Compound  Symmetry  Method  Formation energy [eV per atom]  expt.
orthorhombic AlSb  Pnnm  r2SCAN+rVV10  -0.06  AlSb (cubic, F-43m): formation enthalpy = -50.2 kJ/mol (298 K)